DFT results

* CO2 (R-3c), pressurized to 1 GPa: r²SCAN+D3(BJ) min. optical phonon freq. at Γ (imag. as negative) 35.64 cm^-1
* Ti2PbSrO6 (Pmm2): LC-ωPBE theoretical direct gap Eg,dir 8.550 eV
* Al5N2As3 (Imm2): MACE-MPA-0 (machine-learned potential) (remark: doubtful: it relaxed to a cell whose proportions differ from the given one's by over 8%) K0 99 GPa
* SrMgZnSi2 (I-4m2): SCAN N(E) within ~0.2 eV of EF 0.188 states/eV per atom